First-principles data

PBE predicts that CaCuOS in Pmmm (at 5 GPa) has a cell length a of 3.534 Å, a b lattice parameter of 4.081 Å, a length of lattice vector c of 4.354 Å, a crystallographic density D_x of 4.012 g/cm³, a mean nearest-neighbour (NN) spacing of 2.239 Å and a distance from calcium to the closest atom in its first coordination shell of 2.699 Å.
PBE predicts that CaPbSn2O6 in Amm2 (at 2 GPa) has a cell length a of 4.138 Å, a b lattice parameter of 8.062 Å, a length of lattice vector c of 8.071 Å, a crystallographic density D_x of 7.162 g/cm³, a mean nearest-neighbour (NN) spacing of 2.152 Å and a distance from lead to the closest atom in its first coordination shell of 2.497 Å.
PBEsol predicts that SnSiS2Se2 in C2 (+1.5% biaxial strain in the (001) plane) has a cell length a of 8.281 Å, a b lattice parameter of 9.590 Å, a length of lattice vector c of 5.692 Å, a crystallographic density D_x of 3.798 g/cm³, a mean nearest-neighbour (NN) spacing of 2.235 Å and a distance from tin to the closest atom in its first coordination shell of 2.448 Å.
PBEsol predicts that MnP-type PtSi (+1% uniaxial strain along [100]) has a cell length a of 5.641 Å, a b lattice parameter of 3.594 Å, a length of lattice vector c of 5.899 Å, a crystallographic density D_x of 12.39 g/cm³, a mean nearest-neighbour (NN) spacing of 2.427 Å and a distance from silicon to the closest atom in its first coordination shell of 2.427 Å. Experiment gives PtSi (oP8, Pnma) a = 5.93 Å (on the paper's own axes). Experiment gives unstrained PtSi (Pnma) a density of 12.4 g/cm³ (300 K).
PBE+U predicts that GdRh4Al2Ge4 in I-42m has a cell length a of 6.609 Å and a length of lattice vector c of 8.992 Å.
PBE+U predicts that BaFeCrF7 in C2/c has a cell length a of 9.604 Å, a b lattice parameter of 9.637 Å, a length of lattice vector c of 7.547 Å and an angle between the a and c axes of the conventional cell of 124.8 degrees.
PBE+D3(BJ) gives B2NP in P-6m2 (at 2 GPa) a cell length a of 2.906 Å, a length of lattice vector c of 6.706 Å, a crystallographic density D_x of 2.255 g/cm³, a mean nearest-neighbour (NN) spacing of 1.678 Å, a distance from phosphorus to the closest atom in its first coordination shell of 1.678 Å and a largest P–ligand distance in the first coordination shell of 1.678 Å.
r2SCAN predicts that InGaAl2O6 in R3 (+2% uniaxial strain along [0001]) has a cell length a of 5.000 Å, a length of lattice vector c of 13.68 Å, a crystallographic density D_x of 5.625 g/cm³, a mean nearest-neighbour (NN) spacing of 1.920 Å, a distance from oxygen to the closest atom in its first coordination shell of 1.888 Å and a largest O–ligand distance in the first coordination shell of 2.264 Å.
PBEsol predicts that HfTiMoN3 in P3m1 (-4.5% biaxial strain in the (11-20) plane) has a cell length a of 3.017 Å, a length of lattice vector c of 7.177 Å, a crystallographic density D_x of 10.15 g/cm³, a mean nearest-neighbour (NN) spacing of 2.054 Å, a distance from hafnium to the closest atom in its first coordination shell of 2.106 Å and a largest Hf–ligand distance in the first coordination shell of 2.247 Å.
PBE predicts that TiAl in P-6m2 (+1% biaxial strain in the (0001) plane) has a cell length a of 2.908 Å, a length of lattice vector c of 4.616 Å, a crystallographic density D_x of 3.676 g/cm³, a mean nearest-neighbour (NN) spacing of 2.854 Å, a distance from aluminum to the closest atom in its first coordination shell of 2.854 Å and a largest Al–ligand distance in the first coordination shell of 2.908 Å. In experiments on unstrained TiAl (P4/mmm), the density is 3.9 g/cm³.
PBEsol predicts that ordered PbSe0.8Te0.2 in I-4m2 has a cell length a of 4.867 Å, a length of lattice vector c of 34.14 Å, a crystallographic density D_x of 6.076 g/cm³ and a mean nearest-neighbour (NN) spacing of 2.955 Å.
PBEsol gives YScGaN3 in Cm (+4.5% biaxial strain in the (001) plane) a cell length a of 14.82 Å, a b lattice parameter of 3.370 Å, a length of lattice vector c of 6.275 Å, a crystallographic density D_x of 5.420 g/cm³, a mean nearest-neighbour (NN) spacing of 2.168 Å and a distance from nitrogen to the closest atom in its first coordination shell of 1.959 Å.
LDA gives Mg2Co3Ni3C2 in P-4m2 (-1.5% biaxial strain in the (001) plane) a cell length a of 3.653 Å, a length of lattice vector c of 7.515 Å, a crystallographic density D_x of 7.044 g/cm³, a mean nearest-neighbour (NN) spacing of 1.988 Å, a distance from nickel to the closest atom in its first coordination shell of 1.827 Å and a largest Ni–ligand distance in the first coordination shell of 1.876 Å.
PBEsol gives InAg7O4 in C2/m (+1.5% biaxial strain in the (001) plane) a cell length a of 7.381 Å, a b lattice parameter of 6.348 Å, a length of lattice vector c of 9.335 Å, a crystallographic density D_x of 7.295 g/cm³, a mean nearest-neighbour (NN) spacing of 2.080 Å and a distance from oxygen to the closest atom in its first coordination shell of 2.056 Å.
PBE predicts that LaF3 in Pnma has a cell length a of 6.998 Å, a b lattice parameter of 7.371 Å, a length of lattice vector c of 4.562 Å, a crystallographic density D_x of 5.529 g/cm³, a mean nearest-neighbour (NN) spacing of 2.465 Å and a distance from lanthanum to the closest atom in its first coordination shell of 2.462 Å. Measurements on LaF3 (P-3c1) find a density of 5.962 g/cm³ (single crystal, 208 K).
PBE predicts that PbSi4C5 in R3m (+1% uniaxial strain along [0001]) has a cell length a of 3.215 Å, a length of lattice vector c of 40.37 Å, a crystallographic density D_x of 5.233 g/cm³, a mean nearest-neighbour (NN) spacing of 1.923 Å, a distance from silicon to the closest atom in its first coordination shell of 1.847 Å and a largest Si–ligand distance in the first coordination shell of 1.959 Å.
PBE+U gives LiV8GaO16 in P-1 a cell length a of 5.945 Å, a b lattice parameter of 5.991 Å and a length of lattice vector c of 8.538 Å.
PBEsol gives HfZrO4 in P-4m2 a cell length a of 3.567 Å, a length of lattice vector c of 5.160 Å, a crystallographic density D_x of 8.442 g/cm³, a mean nearest-neighbour (NN) spacing of 2.062 Å, a distance from oxygen to the closest atom in its first coordination shell of 2.057 Å and a largest O–ligand distance in the first coordination shell of 2.066 Å.
PBEsol gives CuPt-ordered GaAlAs2 in R3m a cell length a of 4.023 Å, a length of lattice vector c of 19.70 Å, a crystallographic density D_x of 4.450 g/cm³, a mean nearest-neighbour (NN) spacing of 2.461 Å, a distance from arsenic to the closest atom in its first coordination shell of 2.459 Å and a largest As–ligand distance in the first coordination shell of 2.467 Å.
PBEsol predicts that polar orthorhombic HfO2 in Pca21 (+0.8% uniaxial strain along [100]) has a cell length a of 5.270 Å, a b lattice parameter of 5.005 Å, a length of lattice vector c of 5.034 Å, a crystallographic density D_x of 10.53 g/cm³, a mean nearest-neighbour (NN) spacing of 2.059 Å and a distance from oxygen to the closest atom in its first coordination shell of 2.029 Å. As measured, unstrained HfO2 (phase not stated) has a density of 10.2 g/cm³.
PBEsol gives In2AlAsSb2 in P3m1 (at 4 GPa) a cell length a of 4.331 Å, a length of lattice vector c of 10.56 Å, a crystallographic density D_x of 5.565 g/cm³, a mean nearest-neighbour (NN) spacing of 2.584 Å, a distance from arsenic to the closest atom in its first coordination shell of 2.413 Å and a largest As–ligand distance in the first coordination shell of 2.619 Å.
PBE gives cubic InAs in F-43m (+1.5% uniaxial strain along [111]) a cell length a of 6.206 Å, a crystallographic density D_x of 5.274 g/cm³, a mean nearest-neighbour (NN) spacing of 2.683 Å, a distance from arsenic to the closest atom in its first coordination shell of 2.683 Å, a largest As–ligand distance in the first coordination shell of 2.700 Å and a mean lateral strain ε_lat of -0.338 %. When unstrained InAs (F-43m) is measured, a = 6.06 Å (300 K). When unstrained InAs (sphalerite, F-43m) is measured, the density is 5.66 g/cm³.
PBE gives GdGaO3 in R3c a cell length a of 5.502 Å, a length of lattice vector c of 13.47 Å, a crystallographic density D_x of 7.761 g/cm³ and a mean nearest-neighbour (NN) spacing of 2.035 Å.
PBE gives InGaSc2N4 in R3m (+3% biaxial strain in the (0001) plane) a cell length a of 3.539 Å, a length of lattice vector c of 32.89 Å, a crystallographic density D_x of 4.614 g/cm³, a mean nearest-neighbour (NN) spacing of 2.083 Å, a distance from gallium to the closest atom in its first coordination shell of 1.951 Å and a largest Ga–ligand distance in the first coordination shell of 2.123 Å.
r2SCAN gives Pb2FeNbO6 in P4/mmm (-1.6% biaxial strain in the (001) plane) a cell length a of 3.923 Å, a length of lattice vector c of 8.208 Å, a crystallographic density D_x of 8.666 g/cm³, a mean nearest-neighbour (NN) spacing of 2.106 Å, a distance from iron to the closest atom in its first coordination shell of 1.961 Å and a largest Fe–ligand distance in the first coordination shell of 2.112 Å. When unstrained PbNb0.5Fe0.5O3 (alloy, rhombohedral perovskite, R3m) is measured, the density is 8.47 g/cm³ (ceramic, 298 K, X-ray density, X-ray diffraction).
PBEsol gives Co6ZrSiGe5 in P-6m2 a cell length a of 4.979 Å, a length of lattice vector c of 7.657 Å, a crystallographic density D_x of 8.445 g/cm³ and a mean nearest-neighbour (NN) spacing of 2.405 Å.
PBEsol gives CdZnSiO4 in Imma a cell length a of 5.835 Å, a b lattice parameter of 5.917 Å, a length of lattice vector c of 8.862 Å, a crystallographic density D_x of 5.859 g/cm³ and a mean nearest-neighbour (NN) spacing of 1.887 Å.
PBEsol predicts that BiFeO3 in R3c (-0.5% biaxial strain in the (0001) plane) (remark: not the ground state) has a cell length a of 5.432 Å, a length of lattice vector c of 13.45 Å, a crystallographic density D_x of 9.070 g/cm³, a mean nearest-neighbour (NN) spacing of 2.026 Å, a distance from bismuth to the closest atom in its first coordination shell of 2.371 Å and a largest Bi–ligand distance in the first coordination shell of 2.430 Å. When unstrained BiFeO3 (R3c) is measured, the density is 8.38 g/cm³ (bulk). When unstrained BiFeO3 (rhombohedral R3c perovskite) is measured, a = 5.58, c = 13.9 Å (298 K, hexagonal axes).
PBEsol predicts that SnGeTe2 in R3m (+1% biaxial strain in the (0001) plane) has a cell length a of 4.338 Å, a length of lattice vector c of 42.57 Å, a crystallographic density D_x of 6.412 g/cm³, a mean nearest-neighbour (NN) spacing of 2.966 Å, a distance from tellurium to the closest atom in its first coordination shell of 2.899 Å and a largest Te–ligand distance in the first coordination shell of 3.255 Å.
PBEsol gives InCuH2O2 in C2 (at 8 GPa) a cell length a of 7.832 Å, a b lattice parameter of 5.075 Å, a length of lattice vector c of 2.954 Å, a crystallographic density D_x of 6.050 g/cm³, a mean nearest-neighbour (NN) spacing of 1.393 Å and a distance from hydrogen to the closest atom in its first coordination shell of 1.002 Å.
PBE+D3(BJ) predicts that PbSiN2 in P3m1 (-1% biaxial strain in the (0001) plane) has a cell length a of 3.087 Å, a length of lattice vector c of 7.124 Å, a crystallographic density D_x of 7.434 g/cm³, a mean nearest-neighbour (NN) spacing of 1.880 Å, a distance from lead to the closest atom in its first coordination shell of 2.237 Å and a largest Pb–ligand distance in the first coordination shell of 2.237 Å.
PBE predicts that ReMn5Pt2 in P4/mmm has a cell length a of 3.775 Å, a length of lattice vector c of 7.358 Å, a crystallographic density D_x of 13.48 g/cm³, a mean nearest-neighbour (NN) spacing of 2.629 Å, a distance from platinum to the closest atom in its first coordination shell of 2.623 Å and a largest Pt–ligand distance in the first coordination shell of 2.670 Å.